DFT results

r²SCAN+rVV10 predicts that HfTe$_{3}$ (100) (P2$_{1}$/m) (outermost layer Te, subsurface Te and Hf) has a surface energy γ of 0.33 J/m^2.

r2SCAN meta-GGA gives ScZrNi$_{4}$Al$_{2}$ (10-11) (P-6m2) (outermost layer half a plane of Al, subsurface Sc) a work function Φ of 3.49 eV.

HSE06 hybrid DFT gives the (10-14) surface of Ba4CaS5 (R-3m) (ending in half a plane of CaS over Ba, from the bulk band edges) a VBM depth below vacuum of 4.97 eV.

r²SCAN with HSE06 band edges predicts that N on O's site in Ba4Sn3O10 (I4/mmm) (site 4c at 0 0.5 0, in the growth that favours it most) has a defect formation energy ΔH$_{D}$,q (q = +1, E$_{F}$ = E$_{V}$) of 1.58 eV, a defect formation energy ΔH$_{D}$,q (q = 0, E$_{F}$ = E$_{V}$) of 2.90 eV and a defect formation energy ΔH$_{D}$,q (q = -1, E$_{F}$ = E$_{V}$) of 5.21 eV.

r2SCAN meta-GGA gives a substitutionally disordered alloy of In$_{0.933}$Sc$_{0.067}$N (P6$_{3}$mc) a mixing energy of 13.9 meV per atom, a regular-solution interaction parameter of 0.447 eV per shared site, a crystallographic density D$_{x}$ of 6.65 g/cc and a V/V$_{Vegard}$ − 1 of 0.3 %.

HSE06 hybrid DFT predicts that interstitial O in V2O5 (Pnma) has a (4+/2+) level relative to the valence band maximum of 0.27 eV, a (4+/2+) level's depth below the conduction band minimum of 3.30 eV, a (2+/0) level relative to the valence band maximum of 2.36 eV and a (2+/0) level's depth below the conduction band minimum of 1.20 eV.

r²SCAN+rVV10 with HSE06 band edges gives substitutional tin on the gallium site ($\mathrm{Sn_{Ga}}$) in Ga$_{2}$Te$_{3}$ (Cc) (4a site, fractional coordinates 0.03, 0.25, 0.5, growth limit where the defect forms most readily) a formation energy for E$_{F}$ in the middle of the band gap of 0.89 eV.

r²SCAN+rVV10 gives Ca$_{5}$As$_{3}$ (10-11) (P6$_{3}$/mcm) (outermost layer half a plane of Ca, subsurface As) an out-of-plane displacement of outer calcium atoms (positive away from the slab centre) of -0.46 Å.

r²SCAN+rVV10 with HSE06 band edges predicts that interstitial oxygen ($\mathrm{O_{i}}$) in MoO$_{3}$-II has a (1+/0) level relative to the valence band maximum of 1.75 eV, a (1+/0) level's depth below the conduction band minimum of 1.54 eV, a (0/2-) level relative to the valence band maximum of 2.85 eV and a (0/2-) level's depth below the conduction band minimum of 0.44 eV.

r²SCAN+rVV10 with HSE06 band edges predicts that substitutional chlorine on the sulfur site ($\mathrm{Cl_{S}}$) in Pt$_{2}$SnS$_{6}$ (C2/m) (4i position, fractional coordinates 0.33, 0, 0.9) (remark: further charges may be stable) has a number of unpaired electrons in the +1 charge state of 0.00 and a number of unpaired electrons in the 0 charge state of 1.

r²SCAN with HSE06 band edges predicts that Se on As's site in IrAs3 (Im-3) (in the growth that favours it most) (remark: further charges may be stable) has a defect formation energy ΔH$_{D}$,q (q = +1, E$_{F}$ = E$_{V}$) of 0.75 eV, a defect formation energy ΔH$_{D}$,q (q = 0, E$_{F}$ = E$_{V}$) of 0.89 eV and a defect formation energy ΔH$_{D}$,q (q = -1, E$_{F}$ = E$_{V}$) of 1.00 eV.

r2SCAN meta-GGA predicts that the (010) surface of Ba8Ni6N7 (C2/c) (ending in 2 Ba over 2 N) has an out-of-plane displacement of outer barium atoms (positive away from the slab centre) of 0.04 Å.